Simulation summary

DFT-PBE run on monoclinic NbW2Si6 (C2/m, monoclinic), (100)-oriented surface, 8.0 Å film finished: work function = 4.33 eV
DFT-PBE run on monoclinic PdNiSi2 (P2_1, monoclinic), (100)-oriented surface, 13.6 Å film finished: work function = 4.80 eV
DFT-PBE run on B2 cobalt monoaluminide (Pm-3m, cubic), (110)-oriented surface, 14.1 Å film finished: work function = 4.86 eV
DFT-PBEsol run on Ta2O5, (010) film, about 13 Å thick, with Se for the outermost O finished: work function = 4.39 eV
DFT-PBEsol run on Hf2Te3S3, Zr substituting for Hf (10-fold site) in a sheet, under +1% of biaxial strain in its plane, 12.5% Zr finished: work function = 4.89 eV
DFT-PBE run on orthorhombic Fe2PtPd (Pmmm, orthorhombic), (110)-oriented surface, 8.8 Å film finished: work function = 4.86 eV
PBEsol+SOC run on Pt2GeSi, (100)-oriented slab, about 7 Å thick ({110} on the underlying tetragonal axes), with Sn for the outermost Ge finished: work function = 4.34 eV
rev-vdW-DF2 run on hexagonal TaGe2 (tantalum digermanide) (P6_222, hexagonal), (0001)-oriented surface, 11.2 Å film finished: work function = 4.55 eV
r2SCAN+rVV10 run on rock-salt scandium monosulphide, (110)-oriented surface, 9.1 Å film finished: work function = 3.01 eV
DFT-PBE run on MnP-type nickel monosilicide, (001)-oriented surface, 13.8 Å film finished: work function = 4.33 eV; vs expt.: NiSi (Pnma): work function = 4.82 eV
DFT-PBE run on TaSiC2 (R3m), (11-20) surface, 4.8 Å film finished: work function = 4.45 eV
AM05 run on YCI, Te dopant on an I site in a sheet, 1 in 8 (remark: doubtful) finished: work function = 4.18 eV
DFT (r2SCAN) run on orthorhombic WPtPd (Imm2, orthorhombic), (100)-oriented surface, 4.1 Å film finished: work function = 4.93 eV
PBE+rVV10L run on BiSbSeTe2, Sn dopant on a Bi site in a sheet, 1 in 4 (remark: doubtful) finished: work function = 4.93 eV
DFT-PBE run on tetragonal TiCu (P4/mmm, tetragonal), (110)-oriented surface, 7.4 Å film finished: work function = 3.84 eV
DFT (LDA) run on B2 LiHg, (110)-oriented surface, 11.5 Å film finished: work function = 3.97 eV
DFT-PBEsol run on MoNi, (101)-oriented slab, about 11 Å thick ({111} on the underlying cubic axes), with Pt for the outermost Ni finished: work function = 5.16 eV
DFT (r2SCAN) run on orthorhombic TiVGe2Si2 (F222, orthorhombic), (110)-oriented surface, 6.3 Å film finished: work function = 4.71 eV
DFT-PBE run on orthorhombic WGeSi (Cmcm, orthorhombic), (010)-oriented surface, 8.1 Å film finished: work function = 4.32 eV
DFT (LDA) run on B2 RuAl (Pm-3m), (110) surface, 10.5 Å film finished: work function = 5.00 eV
DFT (r2SCAN) run on orthorhombic HfTa2C3 (Immm, orthorhombic), (001)-oriented surface, 14.4 Å film finished: work function = 4.16 eV
DFT-PBEsol run on orthorhombic FeSbAs (Pmn2_1, orthorhombic), (100)-oriented surface, 7.6 Å film (remark: doubtful) finished: work function = 4.35 eV
DFT-PBEsol run on tetragonal RuNiSi2 (P4/mmm, tetragonal), (110)-oriented surface, 4.1 Å film finished: work function = 5.04 eV
WC run on tetragonal TaP (tantalum monophosphide) (I4_1md, tetragonal), (110)-oriented surface, 4.7 Å film finished: work function = 4.82 eV
DFT (LDA) run on hexagonal close-packed germanium, (0001)-oriented surface, 12.5 Å film finished: work function = 4.42 eV; vs expt.: Ge (diamond, Fd-3m): work function = 5 eV
DFT (LDA) run on rhombohedral Ti2CN (R-3m, rhombohedral), (11-20)-oriented surface, 6.0 Å film finished: work function = 3.93 eV
DFT-PBE run on AlAs (aluminium arsenide), (001)-oriented slab, about 8 Å thick finished: work function = 4.71 eV
DFT-PBE run on cubic CoCuAl (F-43m, cubic), (110)-oriented surface, 9.7 Å film finished: work function = 4.08 eV
r2SCAN+rVV10 run on orthorhombic ScTaRu2Si2 (Pmn2_1, orthorhombic), (100)-oriented surface, 4.0 Å film finished: work function = 4.03 eV
DFT-PBEsol run on tetragonal TiVMnCo (P4mm, tetragonal), (110)-oriented surface, 6.2 Å film finished: work function = 4.16 eV
optB88-vdW run on cubic PdSi (palladium monosilicide) (P2_13, cubic), (001)-oriented surface, 4.9 Å film finished: work function = 4.85 eV
DFT (LDA) run on Tl2O (thallous oxide), F dopant on an O site in a sheet, 1 in 12 (remark: doubtful) finished: work function = 3.81 eV